Relaxed structures from a DFT study of N on O's site near the interface of SiO2 on the polar faces of Al0.25Ga0.75N

They can include metastable forms and reference structures, such as a clean host or a free molecule. Learned potentials proposed many of the starting structures, and made any amorphous part.

A periodic cell (Al40Ga118H12N151O145Si66, charge +3), relaxed in HSE06:
532
Lattice="11.0371 11.4701 0 -11.9201 11.4701 0 0.8757 -0.6175 24.9292" pbc="T T T"
N -2.981 7.179 0.486
N -9.168 8.834 0.465
N 2.3 8.836 0.464
N -3.425 18.646 0.5
N -6.848 11.061 0.612
N 4.623 11.063 0.601
N -2.073 4.156 0.694
N 3.297 5.713 0.734
N 0.165 6.444 0.726
N -6.055 7.929 0.708
N 5.422 7.932 0.7
N -2.514 15.624 0.709
N 2.856 17.182 0.737
N -0.275 17.913 0.724
N -5.678 16.359 0.766
N 5.799 16.361 0.76
N -1.104 1.134 0.942
N 1.038 3.389 0.862
N -0.723 9.564 0.868
N -3.691 10.317 0.868
N 7.782 10.324 0.863
N -10.031 11.878 0.882
N 1.442 11.883 0.892
N -4.692 13.369 0.903
N 6.783 13.374 0.882
N 0.593 14.859 0.876
N -1.16 21.029 0.856
N -1.551 12.601 0.962
N -7.782 14.158 0.972
N 3.693 14.161 0.97
Ga -3.448 5.406 1.249
Ga -1.183 7.711 1.24
Ga -7.382 9.297 1.231
Ga 4.096 9.3 1.221
Ga -1.624 19.179 1.239
Ga -0.322 4.694 1.345
Ga 1.927 7.03 1.276
Ga -4.257 8.507 1.316
Ga 7.22 8.512 1.31
Al -10.42 10.058 1.286
Al 1.055 10.063 1.294
Ga -8.171 12.312 1.326
Ga 3.307 12.315 1.325
Ga -3.889 16.877 1.26
Ga 1.485 18.5 1.279
Ga -2.465 2.391 1.41
Ga 2.791 3.969 1.432
Al 5.021 6.172 1.383
Al 9.49 10.853 1.437
Ga -5.123 11.549 1.373
Ga 6.351 11.554 1.358
Ga -2.906 13.864 1.433
Ga 2.348 15.44 1.439
Ga -0.762 16.168 1.354
Al 4.579 17.639 1.388
Al 0.597 1.649 1.463
Al -1.991 10.852 1.461
Al 0.151 13.121 1.48
Ga -6.01 14.638 1.518
Ga 5.468 14.638 1.511
N -3.443 5.448 3.246
N -1.204 7.72 3.228
N -7.369 9.223 3.24
N 4.108 9.226 3.228
N 1.101 9.979 3.22
N -1.644 19.185 3.222
N 0.664 21.446 3.21
N 0.63 1.638 3.329
N -0.308 4.686 3.293
N 5.008 6.216 3.287
N 1.975 7.01 3.266
N -4.317 8.482 3.273
N 7.162 8.481 3.263
N -2.035 10.791 3.34
N 9.446 10.79 3.314
N -5.142 11.552 3.333
N 6.333 11.556 3.311
N -8.19 12.318 3.304
N 3.287 12.323 3.301
N 0.182 13.11 3.348
N -0.749 16.158 3.304
N -3.882 16.916 3.255
N 4.565 17.686 3.293
N 1.533 18.478 3.272
N 2.81 3.993 3.37
N -2.944 13.871 3.385
N 8.532 13.873 3.356
N -6.009 14.67 3.436
N 5.468 14.673 3.425
N 2.367 15.464 3.377
Ga 1.031 3.432 3.94
Ga -2.088 4.206 3.92
Al 3.265 5.745 3.907
Ga 0.169 6.476 3.867
Ga -2.966 7.215 3.893
Al -6.054 7.983 3.871
Al 5.426 7.987 3.862
Al 2.389 8.754 3.881
Ga -0.694 9.497 3.873
Ga -3.817 10.266 3.929
Ga 7.662 10.271 3.909
Ga -6.906 11.013 3.926
Ga 4.576 11.017 3.918
Ga -9.97 11.79 3.874
Ga 1.514 11.795 3.878
Ga -1.594 12.588 3.947
Ga 9.882 12.589 3.92
Ga -7.801 14.12 3.947
Ga -2.526 15.683 3.932
Al -5.598 16.446 3.921
Al 5.88 16.442 3.922
Al 2.822 17.215 3.915
Ga -0.276 17.95 3.878
Ga -3.406 18.691 3.892
Al 1.944 20.223 3.887
Ga -1.138 20.966 3.855
Ga -4.711 13.339 3.981
Ga 6.769 13.339 3.967
Ga 3.682 14.122 3.952
Ga 0.591 14.906 3.953
N 3.236 5.748 5.815
N 0.189 6.444 5.85
N -6.06 8.02 5.794
N 5.418 8.022 5.778
N 2.409 8.732 5.815
N -0.706 9.511 5.841
N -9.982 11.8 5.829
N 1.5 11.807 5.831
N -5.593 16.441 5.824
N 5.884 16.439 5.824
N 2.793 17.217 5.826
N 1.965 20.199 5.823
N -1.147 20.973 5.809
N 0.997 3.436 5.876
N -2.039 4.209 5.873
N -2.96 7.24 5.854
N -3.853 10.301 5.91
N 7.623 10.303 5.873
N -6.88 11 5.909
N 4.598 11.004 5.89
N -1.601 12.571 5.904
N 9.876 12.575 5.86
N -4.73 13.303 5.934
N 6.748 13.304 5.906
N -7.81 14.11 5.896
N 3.672 14.114 5.899
N 0.554 14.906 5.893
N -2.477 15.682 5.891
N -0.255 17.913 5.864
N -3.396 18.711 5.851
Ga 2.777 3.954 6.445
Al -0.295 4.685 6.437
Al 1.932 6.974 6.409
Ga -1.176 7.723 6.436
Al -7.338 9.241 6.448
Al 4.15 9.25 6.441
Ga 1.072 10.028 6.437
Ga 9.431 10.773 6.435
Ga -2.937 13.873 6.448
Ga 8.539 13.859 6.442
Al 1.486 18.442 6.42
Ga 0.608 21.49 6.44
Ga 0.61 1.615 6.453
Ga -3.4 5.453 6.509
Ga 5.011 6.248 6.489
Ga -4.305 8.491 6.496
Ga 7.177 8.504 6.486
Ga -2.05 10.771 6.466
Al -5.159 11.548 6.483
Al 6.326 11.552 6.475
Ga -8.228 12.304 6.471
Ga 3.263 12.304 6.478
Ga 0.188 13.087 6.466
Ga 5.457 14.65 6.482
Ga -6.035 14.662 6.47
Ga 2.341 15.421 6.457
Al -0.732 16.161 6.458
Ga -3.841 16.936 6.511
Ga 4.57 17.707 6.498
Ga -1.618 19.208 6.452
N -0.294 4.651 8.326
N 1.936 6.95 8.32
N 1.49 18.415 8.333
N 0.642 1.567 8.402
N 2.81 3.908 8.388
N -1.207 7.745 8.39
N -7.297 9.216 8.382
N 4.188 9.225 8.36
N 1.086 10.089 8.413
N 9.438 10.755 8.378
N -5.167 11.566 8.414
N 6.319 11.571 8.377
N 3.227 12.345 8.443
N 0.212 13.035 8.431
N 8.533 13.845 8.367
N -2.946 13.859 8.393
N -6.068 14.698 8.44
N 5.422 14.691 8.444
N 2.363 15.376 8.402
N -0.732 16.12 8.357
N -1.646 19.228 8.406
N 0.618 21.542 8.41
N -3.445 5.439 8.472
N 5.061 6.241 8.492
N -4.347 8.47 8.49
N 7.137 8.473 8.457
N -2.054 10.759 8.47
N -8.252 12.339 8.453
N -3.884 16.908 8.476
N 4.62 17.71 8.508
Ga 0.126 6.441 8.903
Ga 2.401 8.746 8.894
Ga -1.595 12.601 8.927
Al -7.813 14.141 8.933
Al 3.677 14.135 8.934
Ga -0.325 17.928 8.928
Ga 1.929 20.216 8.899
Ga 1.031 3.374 9.012
Ga -2.063 4.151 8.992
Ga 3.282 5.671 9.015
Ga -0.654 9.484 9
Ga -3.86 10.252 8.996
Ga 7.658 10.275 8.987
Ga -6.939 11.017 8.993
Ga 4.566 11.034 9.014
Al -9.992 11.816 9.011
Ga 9.86 12.559 8.952
Ga -4.734 13.396 8.956
Ga 6.766 13.371 9.008
Ga -2.502 15.652 9.005
Ga 2.837 17.139 9.024
Ga -2.961 7.219 9.102
Al 5.43 8.001 9.137
Al 1.523 11.83 9.055
Ga 0.599 14.846 9.05
Al -5.604 16.425 9.121
Al 5.878 16.409 9.128
Ga -3.408 18.711 9.098
Ga -1.152 20.994 9.065
Al -6.058 7.988 9.163
N 0.162 6.473 10.828
N 2.376 8.667 10.835
N -7.837 14.167 10.786
N 3.64 14.183 10.773
N 1.919 20.142 10.836
N -2.042 4.097 10.907
N 7.693 10.281 10.907
N -1.631 12.605 10.9
N 9.851 12.573 10.858
N -4.684 13.391 10.934
N -2.486 15.563 10.948
N -0.287 17.943 10.858
N 0.996 3.29 10.965
N 3.208 5.7 11.01
N -0.615 9.54 11.006
N -3.83 10.296 11.037
N 4.531 11.013 11.007
N -9.958 11.822 10.959
N 1.535 11.845 11.04
N 6.811 13.378 10.965
N 0.538 14.733 11.018
N 2.762 17.176 11.018
N -3.389 18.7 11.047
Al 1.884 6.933 11.142
N -2.938 7.244 11.058
N 5.35 8.066 11.134
N -6.935 11.008 11.078
N -5.608 16.391 11.087
N 5.874 16.393 11.1
Al 1.435 18.408 11.148
N -1.103 21.026 11.075
N -6.121 8.078 11.187
Ga -2 10.777 11.19
Ga -5.16 11.626 11.392
Ga -8.19 12.432 11.396
Al -2.938 13.843 11.403
Al 0.534 1.524 11.527
Ga -0.275 4.655 11.475
Ga 1.211 10.016 11.547
Ga 9.428 10.821 11.528
Ga 6.357 11.572 11.504
Ga 3.378 12.46 11.512
Al 8.582 13.829 11.53
Ga -0.701 16.142 11.508
Ga 2.734 3.882 11.648
Ga -3.314 5.379 11.643
Al 3.96 9.32 11.636
Al 0.105 12.967 11.612
Ga 5.378 14.535 11.56
Ga -6.127 14.574 11.572
Ga 2.314 15.342 11.65
Ga 0.713 21.491 11.565
Ga -1.118 7.706 11.698
Ga 7.218 8.542 11.68
Al -7.561 9.297 11.664
Ga -3.778 16.888 11.658
Ga -1.594 19.196 11.741
Ga 4.97 6.217 11.789
Ga -4.256 8.491 11.754
Ga 4.526 17.661 11.8
O -6.668 13.444 13.04
O 4.589 13.44 13.024
O 0.246 0.931 13.144
O -8.878 9.738 13.077
O 2.7 9.715 13.093
H 2.829 3.729 13.168
O -0.064 5.173 13.203
H -0.879 7.906 13.206
O -0.362 12.218 13.204
O 8.906 13.633 13.222
H 2.355 15.237 13.175
O -0.55 16.594 13.247
O 6.503 11.42 13.276
N -2.974 12.852 13.286
H -1.402 19.271 13.267
O -2.758 5.222 13.358
O 7.529 8.934 13.443
O -3.961 12.166 13.386
O -3.254 16.655 13.372
O 5.015 6.037 13.614
O -3.868 8.738 13.57
O 4.55 17.557 13.631
O 9.083 11.058 13.709
Si 9.87 12.559 13.922
Si 7.5 10.427 14.027
Si -1.355 5.236 14.133
Si -1.858 16.619 14.164
Si -1.5 12.082 14.311
O -2.203 10.627 14.528
O 3.292 7.674 14.615
Si 4.729 13.743 14.63
Si -6.637 13.76 14.642
O 2.821 19.204 14.596
Si -8.537 9.303 14.652
Si 3.048 9.256 14.661
O 5.88 14.916 14.727
Si -3.467 9.597 14.823
O -7.157 10.128 14.811
O -5.49 14.915 14.798
O 4.419 10.04 14.898
Si 3.675 17.864 14.945
Si 4.171 6.344 14.951
O -1.819 15.193 14.969
O -1.409 6.615 15.064
O -1.215 4.082 15.235
O 3.055 5.186 15.214
O -8.111 14.141 15.17
O 3.265 14.195 15.155
O 2.55 16.724 15.212
O -1.777 17.838 15.243
O -0.83 1.488 15.447
O 6.926 10.5 15.549
O -6.132 12.455 15.454
O 5.157 12.498 15.546
O -4.688 10.305 15.559
O 0.697 14.758 15.629
O 1.221 3.193 15.663
O -1.157 12.834 15.66
Si 2.747 3.719 15.822
O -3.788 5.673 15.784
O 1.933 9.534 15.8
O -9.603 9.567 15.821
Si -6.18 10.895 15.833
Si 5.38 10.929 15.85
Si 2.238 15.254 15.809
O -4.159 17.09 15.908
Si -0.352 2.957 15.98
Si -0.836 14.427 15.987
Si 6.637 15.596 15.992
Si -2.596 6.726 16.103
O -2.82 8.558 16.115
Si -4.796 15.594 16.102
O -6.476 6.638 16.32
O 5.055 6.587 16.324
Si -2.941 18.136 16.311
O 8.719 8.275 16.468
O -0.462 9.688 16.644
O 7.714 14.576 16.611
O -3.774 14.522 16.746
O -0.983 21.181 16.662
O 5.481 15.805 17.103
Si 1.073 9.39 17.171
O -5.991 15.77 17.172
Si 0.532 20.894 17.183
Si 9.482 9.434 17.339
Si -1.911 9.539 17.303
O -6.722 10.605 17.306
O 4.883 10.588 17.339
O 3 3.789 17.391
O 2.466 15.305 17.38
O -0.841 3.058 17.53
O -2.81 10.856 17.517
O -1.309 14.671 17.518
O -2.175 6.552 17.627
O 8.613 10.785 17.593
Si 5.087 17.278 17.646
Si 5.577 5.8 17.678
O -2.467 17.679 17.783
O 1.101 7.939 17.914
O 0.626 19.432 17.917
Si -2.414 3.031 17.966
Si -2.845 14.517 18.08
O 1.523 10.543 18.219
O -10.01 10.561 18.242
O -4.631 6.371 18.445
O 6.902 6.319 18.503
O 4.365 5.67 18.721
O 3.904 17.113 18.71
Si 3.131 4.618 18.752
Si -3.102 5.922 18.829
O -1.708 8.933 18.763
O -2.993 13.112 18.841
O 8.335 13.148 18.773
Si 2.639 16.096 18.759
O -2.076 20.428 18.844
O -2.846 4.327 18.856
Si -6.57 11.038 18.871
Si 4.928 11.025 18.9
Si -3.441 11.578 18.886
Si 8.023 11.57 18.912
O 1.813 5.534 18.968
O -5.012 11.414 18.98
O 1.352 17.04 19.012
Si -3.515 17.298 18.957
O -7.407 12.399 19.12
O 4.053 12.381 19.107
O -3.358 15.68 19.084
O 6.461 11.387 19.155
Si 1.392 7.06 19.284
Si 0.928 18.578 19.294
Si 1.26 11.088 19.744
O 3.409 3.453 19.818
O -6.998 9.755 19.776
O 4.418 9.753 19.787
Si -10.207 11.118 19.769
O 2.923 14.9 19.79
O 2.119 1.199 19.963
O 2.615 7.798 20.022
O -0.304 10.852 20.04
O 1.667 12.631 19.969
O 2.174 19.321 19.998
Si -1.559 9.858 20.123
Si -8.322 13.347 20.094
Si 3.145 13.328 20.078
O -2.59 6.558 20.206
O 0.074 6.915 20.234
Si 9.945 9.896 20.174
O -2.841 10.817 20.178
O 8.704 10.912 20.224
O 11.227 10.863 20.185
O -3.035 18.009 20.31
O -0.361 18.442 20.283
Si -8.183 9.129 20.717
Si 3.261 9.104 20.727
O 2.096 10.227 20.813
O -9.286 10.303 20.81
Si -1.316 7.142 21.025
Si -1.755 18.655 21.073
O -1.466 8.743 21.254
O -1.939 20.246 21.318
O -7.566 13.372 21.511
O 3.899 13.372 21.497
O -6.099 11.235 22.098
O 5.344 11.229 22.103
O -7.818 8.666 22.233
O 3.635 8.666 22.246
O -1.424 6.473 22.514
Si -6.662 12.64 22.609
Si 4.797 12.641 22.604
O -1.821 17.971 22.568
O 5.367 4.21 23.238
O -5.329 8.647 23.195
O 6.138 8.642 23.179
O 4.929 15.698 23.23
O -0.014 4.321 23.295
O 1.564 7.316 23.263
O -0.445 15.77 23.308
O 1.151 18.774 23.254
O -1.249 1.932 23.386
O -2.696 4.11 23.401
O 2.766 4.7 23.36
O -4.084 6.27 23.408
O 7.399 6.26 23.411
O -5.479 13.423 23.395
O -1.708 13.397 23.403
O 5.983 13.425 23.384
O -3.131 15.589 23.411
O 2.326 16.164 23.364
O 1.562 0.865 23.523
Ga -5.448 10.387 23.546
Ga 6.024 10.381 23.534
O 1.105 12.346 23.537
O 4.675 6.62 23.563
O -2.729 8.341 23.571
O 8.719 8.333 23.597
Si 2.708 8.38 23.569
O -1.133 10.353 23.647
O -3.703 10.913 23.603
O 7.767 10.911 23.59
O 4.226 18.099 23.57
Si 2.292 19.841 23.557
Ga 1.212 5.574 23.7
Si -2.528 6.753 23.674
O -9.439 9.854 23.69
O 2.022 9.866 23.7
O 10.34 10.349 23.656
O -7.776 12.117 23.743
O 3.681 12.137 23.744
Ga -4.894 15.199 23.741
Ga 6.579 15.192 23.736
Ga 0.769 17.041 23.696
Si -2.966 18.219 23.691
Si -1.263 3.473 23.805
Si -1.704 14.94 23.819
Ga -0.188 0.594 23.889
Si 4.215 5.082 23.86
Si -5.332 7.242 23.861
Si 6.151 7.24 23.852
Ga -0.639 12.068 23.91
Si 3.772 16.554 23.863
Si -2.603 9.859 24.028
Si 8.866 9.859 24.023
Si -9.185 11.406 24.051
Si 2.28 11.418 24.061
H 1.944 2.75 24.768
H 0.095 9.053 24.779
H -3.849 12.723 24.808
H 7.619 12.725 24.787
H 1.496 14.218 24.781
H -0.337 20.51 24.766
H -6.805 13.575 24.889
H 4.664 13.579 24.886
